DFT (r2SCAN) gives In2GeS5 [C2/m] an average volume per atom of 23.1 A^3/atom. DFT (r2SCAN) gives TiMoFeRu3GaGe [P4/nmm] an average volume per atom of 13.6 A^3/atom. DFT (r2SCAN) predicts that Y2Ge [P-3m1] has an average volume per atom of 31.7 A^3/atom. DFT (r2SCAN) predicts that Ag2Zn2O3(O2) [P-4m2] has an average volume per atom of 13.5 A^3/atom.